Task: estimate the DFT (PBEsol) result for the Mo41C38 (001) surface [Imm2, #44].
Answer: surface energy per unit area 1.45 J m⁻²

Task: estimate the r2SCAN meta-GGA result for a (101) slab of Zn2AlO2(BO3) [Pbam, #55].
Answer: surface energy per unit area 1.10 J m⁻²

Q: What does r2SCAN meta-GGA give for the TiTa2ZnC2 (10-10) surface [P63/mmc, #194]?
A: The surface energy per unit area is 2.24 J m⁻².

Q: What does r2SCAN meta-GGA give for the Mg3Al2Si3O12 (110) surface [Ia-3d, #230]?
A: The surface energy per unit area is 1.96 J m⁻².

Q: What does r2SCAN meta-GGA give for the (11-21) surface of Ca2PtSi3 [P6/mmm]?
A: The surface energy per unit area is 1.15 J m⁻².

Task: estimate the r2SCAN meta-GGA result for the (-111) surface of La5Th3Ge6 [P1].
Answer: surface energy per unit area 1.04 J m⁻²

Task: estimate the r2SCAN meta-GGA result for the (101) surface of Hf3Pt2CuIn2Sb [I-4m2] (remark: may be polar).
Answer: surface energy per unit area 1.81 J m⁻²

Task: estimate the r2SCAN meta-GGA result for the Be2GaSi2N5 (102) surface [P21, #4].
Answer: surface energy per unit area 2.32 J m⁻²